| Formula | Case | Functional | Remark | net Bader charge of the sulfur atom under attack [e] | Atoms-in-molecules (AIM) net charge of the leaving sulfur [e] |
|---|---|---|---|---|---|
| glassy GeS2 | reaction S-S + H2O → S-OH + H-S of one molecule with one S-S bond, at one 2.05 Å bond picked as typical, with the attacked S bonded to 1 S and 1 Ge, and the leaving S to 1 S and 1 Ge at an angle of 101° to the bond, before the molecule comes | r2SCAN+rVV10 | a learned potential made the glass | -0.32 | -0.31 |